DFT results

Within PBEsol, C migration along the Σ5 (210)[001] symmetric tilt grain boundary in fcc Cu (remark: the same calculation in r2SCAN missed its lab check) is found to have an energy penalty for substitutional occupancy by C relative to its most stable state there of 0.34 eV and a relative stability of the C interstitial (energy above the lowest-energy C state there) of 0.00 eV. carbon diffusion along the CSL heterointerface of Cu(111) and N-terminated TaN(0001) in the WC structure (4:3 lattice match, 30° rotation, strains of -0.6% and -0.6% in TaN) was studied in RPBE (remark: the same calculation in r2SCAN missed its lab check; an idealized interface), where its energy penalty for substitutional occupancy by C relative to its most stable state there equals 0.00 eV and its relative stability of the C interstitial (energy above the lowest-energy C state there) equals 0.23 eV.